Computed values

r²SCAN gives Sr2H3I in P-3m1 a volumetric mass density of 4.25 g/cm^3, a signed distance to the hull of all other phases (positive above) of 2 meV per atom and a crystal binding energy relative to isolated atoms of 2.99 eV/atom. r2SCAN+U predicts that V4O7F5 in P1 has a volumetric mass density of 3.40 g/cm^3 and a signed distance to the hull of all other phases (positive above) of 7 meV per atom. r²SCAN predicts that Al2Ti3Zn2 in Cmmm has a volumetric mass density of 5.01 g/cm^3, a signed distance to the hull of all other phases (positive above) of 13 meV per atom, a crystal binding energy relative to isolated atoms of 3.82 eV/atom and an electronic DOS g(EF) of 0.52 per eV per atom. r2SCAN+rVV10 gives 3C-AlN a volumetric mass density of 3.27 g/cm^3, a signed distance to the hull of all other phases (positive above) of 25 meV per atom and a crystal binding energy relative to isolated atoms of 5.92 eV/atom. When AlN (wurtzite, P63mc) is measured, the density is 3.2 g/cm³ (technical-grade ceramic, approximate guide value) and the cohesive energy is 5.8 eV per atom. r²SCAN gives AlCoSi in P2_1/m a volumetric mass density of 4.71 g/cm^3, a signed distance to the hull of all other phases (positive above) of 67 meV per atom, a crystal binding energy relative to isolated atoms of 4.69 eV/atom and an electronic DOS g(EF) of 0.49 per eV per atom. r²SCAN gives cubic Ag3O4P a volumetric mass density of 6.37 g/cm^3, a signed distance to the hull of all other phases (positive above) of 12 meV per atom and a crystal binding energy relative to isolated atoms of 4.14 eV/atom. Experimentally, it has a density of 6.37 g/cm³. r²SCAN gives cubic double perovskite Ba2FeMoO6 a volumetric mass density of 6.61 g/cm^3, a signed distance to the hull of all other phases (positive above) of -14 meV per atom, a crystal binding energy relative to isolated atoms of 5.72 eV/atom and an electronic DOS g(EF) of 0.18 per eV per atom. r²SCAN gives Nb2O6Sc in P2_1/c a volumetric mass density of 5.08 g/cm^3, a signed distance to the hull of all other phases (positive above) of 45 meV per atom, a crystal binding energy relative to isolated atoms of 6.88 eV/atom and an electronic DOS g(EF) of 0.33 per eV per atom. r2SCAN+rVV10 gives Ba2Te3 in P-1 a volumetric mass density of 5.24 g/cm^3, a signed distance to the hull of all other phases (positive above) of 72 meV per atom and a crystal binding energy relative to isolated atoms of 4.03 eV/atom. r²SCAN gives CuGaGeS4 in I-4 a volumetric mass density of 3.93 g/cm^3, a signed distance to the hull of all other phases (positive above) of 2 meV per atom and a crystal binding energy relative to isolated atoms of 3.78 eV/atom. In the lab, CuGaGeS4 (tetragonal) shows a density of 3.88 g/cm³ (calculated from lattice parameters, X-ray). r²SCAN predicts that Al3Ba3Ga2 in P6_3/mmc has a volumetric mass density of 4.66 g/cm^3, a signed distance to the hull of all other phases (positive above) of -10 meV per atom, a crystal binding energy relative to isolated atoms of 3.25 eV/atom and an electronic DOS g(EF) of 0.43 per eV per atom. r²SCAN predicts that FeMn7 in Fm-3m has a volumetric mass density of 6.79 g/cm^3, a signed distance to the hull of all other phases (positive above) of 59 meV per atom, a crystal binding energy relative to isolated atoms of 3.35 eV/atom and an electronic DOS g(EF) of 0.68 per eV per atom. r2SCAN+rVV10 gives hexagonal CdTe a volumetric mass density of 5.75 g/cm^3, a signed distance to the hull of all other phases (positive above) of -285 meV per atom and a crystal binding energy relative to isolated atoms of 2.43 eV/atom. Measurements on it find a density of 5.9 g/cm³ (wurtzite, 300 K). Measurements on CdTe (F-43m) find a cohesive energy of 2.2 eV per atom. r²SCAN predicts that HfTiZnN in Cmcm has a volumetric mass density of 9.30 g/cm^3, a signed distance to the hull of all other phases (positive above) of -13 meV per atom, a crystal binding energy relative to isolated atoms of 5.51 eV/atom and an electronic DOS g(EF) of 0.44 per eV per atom. r²SCAN gives tetragonal BaO2 in I4/mmm a volumetric mass density of 5.65 g/cm^3, a signed distance to the hull of all other phases (positive above) of -208 meV per atom and a crystal binding energy relative to isolated atoms of 4.66 eV/atom. Experimentally, it has a density of 5.43 g/cm³ (tetragonal). r2SCAN+rVV10 gives B10Cs2Na2O17 in C2/c a volumetric mass density of 3.10 g/cm^3, a signed distance to the hull of all other phases (positive above) of -6 meV per atom and a crystal binding energy relative to isolated atoms of 6.32 eV/atom.